Calculated properties

wurtzite BeTe in P63mc by HSE06@PBE -> computed band gap 2.8 eV [experimental value: BeTe (F-43m): band gap = 2.8 eV]
hexagonal SnAg in P63/mmc by LAK (remark: doubtful) -> mean Fermi velocity 10.71 10⁵ m/s
LiPdCoF6 in P42nm by PBE+U -> net magnetic moment 0.2 μB per atom
orthorhombic Ni4Y2Sr2O11 in Cmmm by r2SCAN -> largest spin moment on one atom 1.020 μB
tetragonal NbYO4 in P-4m2 by MACE-MPA-0 (machine-learned potential) (remark: without LO-TO splitting) -> highest zone-center phonon frequency 630 cm⁻¹ [experimental value: NbYO4 (M fergusonite (monoclinic), C2/c): highest zone-centre phonon = 832 cm⁻¹ (Raman-active modes only, Raman spectroscopy)]
hexagonal CuAu2LiSe2 in P-6m2 by PBEsol -> volume 16 Å³ per atom
tetragonal PdCo4Fe5 in P4/mmm by EAM (force field) (remark: doubtful: it relaxed to a cell whose proportions differ from the given one's by over 8%) -> volume 12 Å³ per atom
trigonal Sn2TaS5Se in P3m1 by r2SCAN+D3(BJ) -> volume 22 Å³ per atom